Compound  Symmetry  Method  Result
PrB2O4Cl  P-1, triclinic  HSE  high-frequency dielectric constant 3.13; optical refractive index 1.77; birefringence 0.052; reflectivity below the band gap 0.077; electronic polarizability volume 10.5 Å³ per formula unit
MgH2P2O6·4H2O  P-1, triclinic  r2SCAN and r2SCAN+rVV10  high-frequency dielectric constant 2.38; ionic contribution to the dielectric constant 2.51; optical refractive index 1.54; birefringence 0.047; reflectivity below the band gap 0.046; electronic polarizability volume 15.6 Å³ per formula unit
Sr2Sc2O5  C2/m, monoclinic  r²SCAN  high-frequency dielectric constant 3.73; ionic contribution to the dielectric constant 9.65; optical refractive index 1.93; birefringence 0.063; reflectivity below the band gap 0.101; electronic polarizability volume 15.1 Å³ per formula unit
MgZn2Te3  Cc, monoclinic  r2SCAN and r2SCAN+rVV10  high-frequency dielectric constant 6.72; ionic contribution to the dielectric constant 2.50; optical refractive index 2.59; birefringence 0.011; reflectivity below the band gap 0.196; electronic polarizability volume 28.0 Å³ per formula unit
SrCaMn(PO4)2  P-1, triclinic  r2SCAN+U and HSE06  high-frequency dielectric constant 2.76; ionic contribution to the dielectric constant 6.23; optical refractive index 1.66; birefringence 0.024; reflectivity below the band gap 0.062; electronic polarizability volume 14.8 Å³ per formula unit
Rb2AgBr3  Pnma, orthorhombic  HSE  high-frequency dielectric constant 2.92; optical refractive index 1.71; birefringence 0.030; reflectivity below the band gap 0.068; electronic polarizability volume 18.9 Å³ per formula unit
Sc2S3  R-3  r²SCAN  high-frequency dielectric constant 6.95; ionic contribution to the dielectric constant 11.8; optical refractive index 2.64; birefringence 0.122; reflectivity below the band gap 0.203; electronic polarizability volume 17.3 Å³ per formula unit
NiTi2O2(PO4)2  P21/c, monoclinic  r2SCAN+U and HSE06  high-frequency dielectric constant 3.62; ionic contribution to the dielectric constant 7.49; optical refractive index 1.90; birefringence 0.182; reflectivity below the band gap 0.097; electronic polarizability volume 19.2 Å³ per formula unit
Ba(AsF6)2  P1, triclinic  r2SCAN and r2SCAN+rVV10  high-frequency dielectric constant 2.04; ionic contribution to the dielectric constant 2.50; optical refractive index 1.43; birefringence 0.013; reflectivity below the band gap 0.031; electronic polarizability volume 13.0 Å³ per formula unit
BaCu(SeO4)2  P-1, triclinic  HSE  high-frequency dielectric constant 3.11; optical refractive index 1.76; birefringence 0.100; reflectivity below the band gap 0.076; electronic polarizability volume 16.4 Å³ per formula unit
P2-type NaCoO2  -  HSE  high-frequency dielectric constant 4.51; optical refractive index 2.12; birefringence 0.533; reflectivity below the band gap 0.129; electronic polarizability volume 4.81 Å³ per formula unit
Ba2Pd(PO4)2  C2/m, monoclinic  r²SCAN  high-frequency dielectric constant 3.01; ionic contribution to the dielectric constant 3.79; optical refractive index 1.73; birefringence 0.159; reflectivity below the band gap 0.072; electronic polarizability volume 20.3 Å³ per formula unit